DFT results

r2SCAN+U run on Mn2SiO4 [Pnma] finished: 11 component of the elastic stiffness tensor in Voigt notation = 164 GPa, 12 component of the elastic stiffness tensor in Voigt notation = 92.4 GPa, 13 component of the elastic stiffness tensor in Voigt notation = 86.4 GPa, 22 component of the elastic stiffness tensor in Voigt notation = 211 GPa, 23 component of the elastic stiffness tensor in Voigt notation = 96.2 GPa, 33 component of the elastic stiffness tensor in Voigt notation = 254 GPa
HSE06 run on La2Cu4ZnSi3 [P-4m2] finished: calculated band-gap energy = 0.0 eV
r2SCAN run on Sr2CuGe3 [Fmmm] finished: maximum ρλ over the transport axes = 132 ×10⁻¹⁶ Ω m²
r2SCAN run on Al2Mg9La [I41/amd, #141] finished: σ_abs/V for a small spherical nanoparticle in water at λ = 400–700 nm = 11 μm²/μm³, σ_abs/V for a small spherical nanoparticle in water at λ = 700–1350 nm = 2.8 μm²/μm³
r2SCAN run on RhNiMg2Sb2 [Ibam, #72] finished: NN Ni–Sb separation = 2.61 Å, NN Rh–Sb separation = 2.71 Å, NN Mg–Rh separation = 2.73 Å
r2SCAN run on TiGa2 [I41/amd] finished: mean net atomic charge of Ti from Bader analysis = 1.15 e, mean net atomic charge of Ga from Bader analysis = -0.57 e
HSE06 run on Na2CuF4 [P21/c] finished: calculated band-gap energy = 5.0 eV
r2SCAN run on Mn2V3 [P4/mmm, #123] finished: average atomic basin volume of vanadium from Bader analysis = 11.9 Å3, average atomic basin volume of manganese from Bader analysis = 14.7 Å3
r2SCAN run on CaZr(AsO4)2 [I-4m2] finished: hull distance = 9 meV per atom, cohesive energy per atom = 5.40 eV atom⁻¹, density ρ = 4.58 g/cm^3
r2SCAN run on Au2CuCa5 [Pbam, #55] finished: NN Ca–Cu separation = 2.86 Å, NN Ca–Au separation = 3.09 Å
r2SCAN+rVV10 run on CuLa2Te4 [P21/m, #11] finished: La 5d electron count per atom (filled states) = 1.9, La 4f electron count per atom (filled states) = 0.2, occupied La 4f band center relative to the Fermi level = -2.10 eV, Cu 3d electron count per atom (filled states) = 9.8, occupied Cu 3d band center relative to the Fermi level = -3.11 eV, Te 5s electron count per atom (filled states) = 1.7
HSE06 run on CeK2Br2Cl4 [C2/m, #12] finished: calculated smallest direct band-gap energy E_g,dir = 3.07 eV, calculated energy gap including spin-orbit interaction = 2.81 eV, calculated minimum direct band gap with spin-orbit coupling = 2.86 eV
r2SCAN+U shifted to the HSE06 gap run on Mn3SbP4O16 [Pm, #6] finished: calculated offset of the absorption onset above the band gap = 0.16 eV, threshold energy for direct absorption of 10 per micrometer = 1.47 eV, α_direct at λ = 589 nm = 1.0 per μm, ideal solar cell efficiency for a 0.5 μm thick absorber with direct absorption only = 25.2 %
r2SCAN run on SnGa3In4Ba2 [P-4m2, #115] finished: G = 22.3 GPa, elastic modulus = 57.3 GPa, Poisson's ratio = 0.28, density ρ = 6.40 g/cm^3, bulk modulus = 44.4 GPa, universal anisotropy index A^U = 1.3
r2SCAN+rVV10 run on C9H19Br2N3O5Pt [P-1, #2] finished: hull distance = 195 meV per atom, cohesive energy per atom = 4.31 eV atom⁻¹, density ρ = 2.63 g/cm^3, E_form (SOC) = -0.423 eV atom⁻¹
r2SCAN run on vanadia (V2O5) [Pbam, #55] finished: G = 26.9 GPa, elastic modulus = 64.7 GPa, Poisson's ratio = 0.20, density ρ = 3.16 g/cm^3, bulk modulus = 26.8 GPa, universal anisotropy index A^U = 6.1; vs expt.: V2O5 (Pmmn): density = 3.357 g/cm³, bulk modulus = 50 GPa